Simulation summary

At the DFT-HSE06 level, SnSb4Te7 [P-3m1] shows a computed band gap of 0.42 eV.
At the DFT-r2SCAN level, the (301) Fe₈Zn surface [I4/mmm] shows a surface energy of 2.32 J/m2.